{"formula": "Al2Ga2PBi2Sb", "sg": "C2", "xc": "PBEsol", "volume per atom [Å^3/atom]": 27.7}
{"formula": "ordered Hf0.5Zr0.5N", "sg": "P4/mmm", "xc": "PBE", "volume per atom [Å^3/atom]": 11.9}
{"formula": "TiCrH", "sg": "Amm2", "xc": "PBEsol", "volume per atom [Å^3/atom]": 9.7}
{"formula": "titanium orthosilicate (TiSiO4)", "sg": "P2", "xc": "LDA", "volume per atom [Å^3/atom]": 14.1}